| compound | case | method | remark | ¹⁷O QCC (C_Q) [MHz] |
|---|---|---|---|---|
| Ga-Zn-O in the amorphous phase (Ga:Zn at. ratio 5:1) | O atom (bonded to 3 Ga; 3.09 Å from the defect) at an O vacancy (charge 0; the missing O was bonded to 2 Ga and 1 Zn; nearest metals Ga at 1.6 Å, Ga at 1.6 Å, Zn at 2.3 Å, Ga at 2.9 Å and Ga at 3.2 Å) | LAK on r2SCAN geometries | such values missed their lab check; a learned potential made the glass | 5.16 |
| In-Zn-O in the amorphous phase (In:Zn at. ratio 2:1) | O atom (bonded to 1 In and 2 Zn; 3.59 Å from the defect) at an O vacancy (charge +2; the missing O was bonded to 3 In and 1 Zn; nearest metals Zn at 2.1 Å, In at 2.4 Å, In at 2.5 Å, In at 3.0 Å and Zn at 3.7 Å) | HSE06 on r2SCAN geometries | such values missed their lab check; a learned potential made the glass; includes a lasting rearrangement of the glass | 4.93 |
| a-In–Ga–Zn–O with cation ratio In:Ga:Zn = 1:4:1 | O atom (bonded to 3 Ga; 2.97 Å from the defect) at interstitial H (charge +1; as a hydroxyl; nearest metals Zn at 2.4 Å, Ga at 2.6 Å, In at 2.7 Å, Ga at 2.9 Å and Ga at 3.3 Å) | LAK on r2SCAN geometries | such values missed their lab check; a learned potential made the glass | 4.94 |
| In-Ga-O in the amorphous phase (In:Ga at. ratio 1:5) | O atom (bonded to 1 In and 2 Ga at 1.84 to 2.19 Å), quenched, defect-free, sample ID 4 | r2SCAN with semicore states | such values missed their lab check; a learned potential made the glass | 6.44 |